Calculated properties

At the r²SCAN on HSE06 geometries level, the (Vac$_{O}$–Ca$_{Ga}$) defect complex in beta-gallium oxide (charge +3, spin 1, on the Ga site with 4 O at a mean 1.84 Å and the O site with 3 Ga at a mean 1.91 Å, about C1 symmetry, nucleus: O with 3 Ga at 1.85 to 1.98 Å, 2.59 Å from the atom with the most spin) shows a nuclear quadrupole coupling constant of ¹⁷O of 3.07 MHz and a local spin population from Voronoi analysis of 0.139 electrons.
According to DD-PBE0 on HSE06 geometries, Ca on Zr's site next to Ta on Zr's site in monoclinic ZrO2 (space group P21/c) (charge -2, spin 1/2, about C1 symmetry, nucleus: O with 1 Zr at 1.98 Å, 1 Ta at 2.00 Å and 1 Ca at 2.35 Å, 2.0 Å from the atom with the most spin) (remark: the sign means little, as η is near 1) has a nuclear quadrupole coupling constant of ¹⁷O of -1.69 MHz.
At the r²SCAN on HSE06 geometries level, the (Zn$_{Al}$–Y$_{Al}$) defect complex in α-alumina (charge +2, spin 3/2, about C1 symmetry, nucleus: O with 2 Al at 1.89 to 1.90 Å, 1 Zn at 2.05 Å and 1 Y at 2.12 Å, 2.61 Å from the atom with the most spin) (remark: the ground state is unsure; the sign means little, as η is near 1) shows a nuclear quadrupole coupling constant of ¹⁷O of 3.29 MHz.
At the r²SCAN on HSE06 geometries level, Y on Hf's site next to interstitial H in HfSiO4 (space group I41/amd) (charge -1, spin 1/2, about C1 symmetry, nucleus: O with 1 Si at 1.64 Å and 2 Hf at 2.12 to 2.28 Å, 2.02 Å from the atom with the most spin) (remark: this charge is never the stable one) shows a nuclear quadrupole coupling constant of ¹⁷O of -2.55 MHz and a local spin population from Voronoi analysis of 0.077 electrons.
According to PBEsol on HSE06 geometries, Al on Hf's site next to N on O's site in HfO2 (space group Pca21) (charge -1, spin 1/2, on the O site with 3 Hf at a mean 2.10 Å, about C1 symmetry, nucleus: O with 3 Hf at 2.02 to 2.10 Å, 2.9 Å from the atom with the most spin) (remark: the electron may be partly the host's own; the sign means little, as η is near 1) has a nuclear quadrupole coupling constant of ¹⁷O of -1.02 MHz.
According to r²SCAN on HSE06 geometries, Al on Sn's site next to Al on Sn's site in rutile SnO2 (space group P42/mnm) (charge -1, spin 1/2, about Cs symmetry, nucleus: O with 2 Al at 2.11 to 2.16 Å and 1 Sn at 2.21 Å, with the most spin) has a nuclear quadrupole coupling constant of ¹⁷O of -11.6 MHz and a local spin population from Voronoi analysis of 0.805 electrons.
At the r²SCAN on HSE06 geometries level, the (Zn$_{Ga}$–Li$_{Zn}$) defect complex in InGaZnO$_{4}$ (IGZO) (space group P2/m, monoclinic) (Ga and Zn ordered in rows, charge -1, spin 1/2, about C1 symmetry, nucleus: O with 1 Li at 1.95 Å and 2 Zn at 1.97 to 2.01 Å, with the most spin) shows a nuclear quadrupole coupling constant of ¹⁷O of -13.6 MHz and a local spin population from Voronoi analysis of 0.807 electrons.
According to r²SCAN on HSE06 geometries, the (Vac$_{O}$–B$_{Mg}$) defect complex in MgO (magnesium oxide) (space group Fm$\bar{3}$m, cubic) (charge 0, spin 1/2, about Cs symmetry, nucleus: O with 1 B at 1.50 Å and 5 Mg at 2.09 to 2.40 Å, 1.5 Å from the atom with the most spin, mean of 2 alike) has a nuclear quadrupole coupling constant of ¹⁷O of -4.01 MHz and a local spin population from Voronoi analysis of 0.024 electrons.
According to PBEsol on HSE06 geometries, the (H$_{i}$–W$_{Hf}$) defect complex in ordered Hf$_{0.5}$Zr$_{0.5}$O$_{2}$ (space group Pc, monoclinic) (polar orthorhombic phase, Hf and Zr in alternate (001) planes, charge 0, spin 1/2, about C1 symmetry, nucleus: O with 1 W at 2.12 Å, 2 Zr at 2.16 to 2.30 Å and 1 Hf at 2.26 Å, 2.12 Å from the atom with the most spin) (remark: the sign means little, as η is near 1) has a nuclear quadrupole coupling constant of ¹⁷O of -1.80 MHz.
According to r²SCAN on HSE06 geometries, the (Vac$_{In}$–Hf$_{In}$) defect complex in bixbyite indium oxide (space group Ia$\bar{3}$, cubic) (charge -1, spin 1/2, on the In site with 6 O at a mean 2.18 Å and the In site with 6 O at a mean 2.19 Å, about C1 symmetry, nucleus: O with 4 In at 2.14 to 2.27 Å, 2.67 Å from the atom with the most spin) (remark: this charge is never the stable one) has a nuclear quadrupole coupling constant of ¹⁷O of 1.72 MHz and a local spin population from Voronoi analysis of 0.052 electrons.
According to r²SCAN on HSE06 geometries, Co$_{Ti}$ in rutile titanium dioxide (charge 0, spin 1/2, about C1 symmetry, nucleus: O with 1 Co at 1.89 Å and 2 Ti at 1.92 to 1.98 Å, 1.89 Å from the atom with the most spin, mean of 3 alike) (remark: a lower, rearranged state exists) has a nuclear quadrupole coupling constant of ¹⁷O of -5.19 MHz and a local spin population from Voronoi analysis of 0.009 electrons.
According to r²SCAN on HSE06 geometries, the (F$_{O}$–Al$_{Si}$) defect complex in ZrSiO$_{4}$ (zirconium silicate) (space group I4$_{1}$/amd, tetragonal) (charge -1, spin 1/2, about Cs symmetry, nucleus: O with 1 Si at 1.62 Å and 2 Zr at 2.15 to 2.34 Å, 2.34 Å from the atom with the most spin) has a nuclear quadrupole coupling constant of ¹⁷O of -2.81 MHz and a local spin population from Voronoi analysis of 0.006 electrons.
At the r²SCAN on HSE06 geometries level, Tc$_{Si}$ in α-quartz silica (charge -1, spin 2, about C2 symmetry, nucleus: O with 2 Si at 1.61 to 1.63 Å, 4.24 Å from the atom with the most spin, mean of 2 alike) shows a nuclear quadrupole coupling constant of ¹⁷O of -4.52 MHz and a local spin population from Voronoi analysis of 0.007 electrons.
At the r²SCAN on HSE06 geometries level, Mn$_{Ge}$ in rutile germanium dioxide (space group P4$_{2}$/mnm, tetragonal) (charge -1, spin 2, about D2h symmetry, nucleus: O with 3 Ge at 1.84 to 1.90 Å, 4.4 Å from the atom with the most spin, mean of 2 alike) shows a nuclear quadrupole coupling constant of ¹⁷O of 7.40 MHz and a local spin population from Voronoi analysis of 0.006 electrons.